First-principles data

| Crystal | Case | Method | Remark | ΔE_a,app (covered − clean), with gas-phase reference states [eV] |
|---|---|---|---|---|
| loss of one O atom from adsorbed MoO₂Br₂ to the Mo(110) surface, leaving MoOBr₂* and O*, at a CO precoverage of 10.7 per nm² | surface cell area 1.12 nm² | rev-vdW-DF2 | this method missed its lab check on clean surfaces' barriers; the saddle has no imaginary mode on a rigid slab; further bonds break past the saddle | 4.19 |
| hydrogen loss from adsorbed CH₃OH (CH₃OH* → CH₃O* + H*) on the Ru(0001) slab carrying 1.9 preadsorbed C5H4Me groups per nm² | surface cell area 1.59 nm² | optB88-vdW//rev-vdW-DF2 | the same calculation in rev-vdW-DF2 missed its lab check on clean surfaces' barriers; the clean surface's cell may differ in width | -0.02 |